DFT results

## the reaction Co(CH3CH(CH3)NC(CH2)NCH(CH3)CH3)(iPr-amd)* → Co(iPr-amd)* + CH3CH(CH3)NC(CH2)NCH(CH3)CH3* on Si-terminated CoSi2(111), iPr-amd: N,N'-diisopropylacetamidinate
optB88-vdW//rev-vdW-DF2 results
remark: this method puts whole depositions too far uphill
ΔE of reaction with adsorbates at infinite separation: -1.63 eV

## an isolated pair of neutral Be and Ca atoms, lowest electronic state found, head-on collision, by centre-of-mass energy
scalar-relativistic CCSD(T) results
remark: not checked against measurements
apsis of the collision at 30 eV: 0.993 Å
apsis of the collision at 100 eV: 0.706 Å
apsis of the collision at 300 eV: 0.4611 Å
apsis of the collision at 1000 eV: 0.2797 Å
apsis of the collision at 3000 eV: 0.1559 Å

## amorphous HfO2 with 6.7 OH per nm², tricarbonyl(trimethylenemethane)ruthenium adsorbed on a full inhibitor layer of 3-hexyne (bound by hexyne + H* → C6H11*; 2.5 per nm²), less one molecule per cell,, 1.19 nm² cell
transition-state theory on optB88-vdW//r2SCAN+rVV10 results
remark: not checked against measurements; one patch of a glass that a learned potential made; with estimated vibrations
activation energy for molecular desorption from the Arrhenius equation at 250 °C: 0.89 eV
150 °C rate constant for desorption as the intact molecule, as log10(k/s⁻¹): 6.9
250 °C rate constant for desorption as the intact molecule, as log10(k/s⁻¹): 9.0
350 °C rate constant for desorption as the intact molecule, as log10(k/s⁻¹): 10.3

## chlorine-covered silicon (001)-2×1 surface with a single subsurface germanium atom immediately under the reacting site, reaction H2(g) + Cl* → H* + HCl(g) (exchange with a surface group; the two bonds swap partners) at a surface Si atom, cell cross-section 2.36 nm² parallel to the surface
r2SCAN+rVV10 results
transition-state interatomic distance of the H–Si bond made in the reaction: 1.70 Å
transition-state interatomic distance of the H–Cl bond made in the reaction: 1.75 Å
d(H–H) at the TS (bond cleaved): 0.90 Å
d(Si–Cl) at the TS (bond cleaved): 2.63 Å
lower bound on the imaginary frequency of the transition state: 661 1/cm

## amorphous MoO3 slab model of molybdenum native oxide with 4.1 OH/nm² compared to an amorphous SiO2 slab with 4.1 OH/nm², initial uptake of trichloro(cyclopentadienyl)hafnium with no inhibitor, precursor pressure at the surface 10 Pa
transition-state theory on optB88-vdW//r2SCAN+rVV10 (no better than guessing on published processes) results
remark: r2SCAN+rVV10 missed its lab check on sticking probabilities; first steps on ideal surfaces, not a film's selectivity; one patch of a glass that a learned potential made; the slab has a lower form; this approach missed its lab check on selectivity; uptake on SiO2 may be too low
log₁₀(r(oxidised Mo)/r(SiO2)), T = 150 °C: -1.1
log₁₀(r(oxidised Mo)/r(SiO2)), T = 250 °C: -0.6
log₁₀(r(oxidised Mo)/r(SiO2)), T = 350 °C: 0.0

## W(CO)6 adsorbed on amorphous SiO2 with 4.1 OH per nm², coverage 0.69 per nm², intact
HSE06-D3//r2SCAN+rVV10 results
remark: the same calculation in r2SCAN+rVV10 missed its lab check; one small patch, and a learned potential made the glass; the surface is metastable, as it has a lower form
binding energy to the surface (negative if bound): -0.91 eV

## Mg-substituted wurtzite GaN, 18.8% on cation sites, with 6.25% of N sites vacant to compensate, cell and ions relaxed to zero stress, single Ga39Mg9N45 SQS cell
r2SCAN+rVV10 results
remark: not checked against measurements
longitudinal sound velocity v_33^D: 7.65 km s⁻¹

## gaseous YCl3(AsH3)
PBE0-D3(BJ) results
dipole moment: 3.92 D
orbital energy of the HOMO: -8.72 eV
computed H-L gap: 7.09 eV
zero-point correction: 71.3 kJ/mol
S° at T = 298 K: 433 J/(mol K)
harmonic frequency of the strongest IR band: 371 1/cm